DFT results

Within PBEsol on r2SCAN geometries, yttrium on the aluminum site (Y_Al) in NbAl3 (#139) (the lowest of the inequivalent sites, rich limits set by the pure elements or spontaneous vacancies, ignoring other compounds) (remark: not checked against measurements) is found to have an Y impurity formation energy in the Nb-rich limit, referenced to bulk Y of 1.09 eV and an Y impurity formation energy in the Al-rich limit, referenced to bulk Y of 1.66 eV.

An O atom (in C5CrO5; bonded to C) of the adsorbed product of the step Cr(CO)6 → Cr(CO)5* + CO on α-cristobalite SiO2 (101) with silanol number αOH = 4.9 nm⁻² (single silanols) (coverage 0.61 per nm²) was studied in r2SCAN ΔSCF on r2SCAN+rVV10 geometries (remark: its lab check passed, but had no case like this; the product may have lower forms), where its O 1s core-level binding energy (CLBE, from the surface's pre-adsorption vacuum level, aligned to one measured peak) equals 538.25 eV, its O 1s binding energy shift relative to the substrate peak equals 0.28 eV, its initial-state contribution to the O 1s core-level shift relative to the substrate peak equals 0.81 eV and its core-hole screening contribution to the O 1s BE shift relative to the substrate signal equals -0.53 eV.

Within r²SCAN, an O atom (bonded to 1 In, 1 Ga and 1 Zn; 2.93 Å from the defect) at an O vacancy with one H 3.6 Å away (charge -1; as H on metal; the missing O was bonded to 3 In and 1 Ga; the metals nearest to the vacant site are Zn at 1.5 Å, Ga at 1.6 Å, In at 2.5 Å, Zn at 2.8 Å and Zn at 3.5 Å) in amorphous In-Ga-Zn oxide (In:Ga:Zn = 3:1:2) (remark: such values missed their lab check; a learned potential made the glass; it may ionize in a larger cell; metals trap two of the electrons, and in HSE06 such forms are almost never as stable as charge +1) is found to have a nuclear quadrupole coupling constant C_Q of ¹⁷O of 4.16 MHz and an asymmetry parameter η of the electric field gradient tensor of 0.81.

Within HSE06 on r2SCAN geometries, an O atom (bonded to 4 In and 1 Zn; 3.10 Å from the defect) at an O vacancy (charge 0; the missing O was bonded to 4 In; nearest metals In at 1.9 Å, In at 2.2 Å, In at 2.3 Å, In at 2.7 Å and In at 3.9 Å) in amorphous InGaZnO_x (In/Ga/Zn molar ratio 4/1/1) (remark: such values missed their lab check; a learned potential made the glass) is found to have a nuclear quadrupole coupling constant C_Q of ¹⁷O of -1.09 MHz.